Simulation summary

Calculations on the (121) surface of Tm3Cu4Ge4 in Immm with RPBE (remark: on (121), nearest to Cu and Ge) yield a RPBE energy of NH3 fragments coadsorbed on neighboring sites of -0.41 eV.